DFT results

With a collision-limit estimate on r2SCAN-D4//PBE0-D3(BJ), we obtain for the gas-phase reaction Zr(allyl)Cl3 → ZrCl3 + allyl (remark: not checked against measurements) a log10 of an upper bound on the high-pressure rate constant in s⁻¹ (400 °C) of -0.8.
With a collision-limit estimate on ωB97M-V//PBE0-D3(BJ), we obtain for the gas-phase reaction Pd(PF3)4 → Pd(PF3)3 + PF3 (remark: not checked against measurements; at the collision or kT/h limit) a log10 of an upper bound on the high-pressure rate constant in s⁻¹ (400 °C) of 13.1.